DFT results

formula  case  theory  remark  shortest bond length Hf-O [Å]  longest bond length Hf-O [Å]  bond length Hf-I (to the adsorbate) [Å]
amorphous HfO2 with 6.7 OH per nm²  surface Hf atom (bonded to 6 O, and to I of the adsorbate; 3.2 Å below the adsorbate-free surface's top heavy atom) beside reacted SiI4 (split into I3Si (on O) and I (on Hf)), coverage 0.84 per nm²  r2SCAN+rVV10  one small patch, and a learned potential made the glass; other products may be lower  2.01  2.42  3.18